Computed values

When a B substitutional on Ge (BGe) in alpha-quartz GeO2 is calculated with r²SCAN, the magnitude of the B displacement from its lattice site for defect charge 0 is 0.57 Å.